Formula & Symmetry & Functional & Remark & Mixing enthalpy with respect to I4/mmm Na$_{2}$PdH$_{4}$ and I4/mmm K$_{2}$PdH$_{4}$ [meV per atom] \\
\hline
H$_{4}$KNaPd & I$\bar{4}$m2 & GGA-PBE & doubtful: it includes the strain energy of another functional's geometry & 27.25 \\